## LiAuCl2 (P3m1)
PET-OMat-S (machine-learned potential) results
lowest optical phonon at the zone centre (negative if imaginary): -76.79 cm⁻¹